Compound & Case & Theory & Remark & Ionization potential (IP) [eV] \\
\hline
Ga$_6$TeSe$_2$S$_3$ & 2D slab, -1.6% uniaxial strain along a shortest lattice vector & HSE06@PBE & doubtful & 6.38 \\
Al$_4$N$_3$Cl$_3$ & 2D slab, on the lattice of Ga4N3Cl3 & HSE06@PBE & doubtful & 7.34 \\